stishovite (SiO2) (space group P42/mnm) by rSCAN => energy difference ΔE with respect to the Ima2 phase 122.1 meV atom⁻¹